DFT results

W3Mo2 (C2/m) (+1% biaxial strain in the (010) plane) was studied in DFT (PBE), where its a equals 13.24 Å, its unit-cell edge length b equals 4.450 Å, its unit-cell edge length c equals 2.779 Å, its ρ_calc equals 15.23 g/cm³, its mean distance to the closest neighbouring atom equals 2.743 Å and its d_min(Mo–first shell) equals 2.742 Å.

BiVSe4 (Cm) (at 1 GPa) was studied in PBE+D3(BJ), where its a equals 11.69 Å, its unit-cell edge length b equals 3.528 Å, its unit-cell edge length c equals 6.718 Å, its ρ_calc equals 7.057 g/cm³, its mean distance to the closest neighbouring atom equals 2.547 Å and its d_min(Bi–first shell) equals 2.875 Å.

Sr2FeOsO6 (Fm-3m) was studied in DFT (PBE), where its a equals 7.940 Å, its ρ_calc equals 6.865 g/cm³, its mean distance to the closest neighbouring atom equals 2.128 Å, its d_min(Sr–first shell) equals 2.807 Å and its longest Sr–X distance (X = first-shell neighbor) equals 2.807 Å.

PrCrSb3 (Pbcm) was studied in DFT (PBE), where its a equals 13.21 Å, its unit-cell edge length b equals 6.249 Å and its unit-cell edge length c equals 6.156 Å.